compound & space group & functional & result \\
\hline
TaNiPd6 & No. 139 & r2SCAN meta-GGA & bare conduction-electron plasma energy E_p 3.98 eV; lowest bare plasma energy over all polarisations 3.68 eV; lowest plasmon energy ħω_pl 8.70 eV; plasmonic figure of merit −ε′/ε″ at 633 nm 0.27; solar absorptance of an opaque sample 35 %; VLT (10 nm film) 15 % \\
Sr2Pt4BiSb3 & No. 115 & r2SCAN meta-GGA & DOS(E_F) 0.39 per eV per atom \\